First-principles data

| crystal | symmetry | functional | result |
|---|---|---|---|
| Ca<sub>2</sub>LaSbN | P4/mmm, tetragonal | r2SCAN meta-GGA | mean Bader basin volume (Ca) 14.6 Å³; mean Bader basin volume (La) 23.9 Å³; mean Bader basin volume (Sb) 49.3 Å³; mean Bader basin volume (N) 18.1 Å³ |
| KSr<sub>2</sub>RuO<sub>5</sub> | Immm, orthorhombic | r2SCAN meta-GGA | mean Bader basin volume (K) 19.3 Å³; mean Bader basin volume (Sr) 16.8 Å³; mean Bader basin volume (Ru) 9.8 Å³; mean Bader basin volume (O) 14.6 Å³ |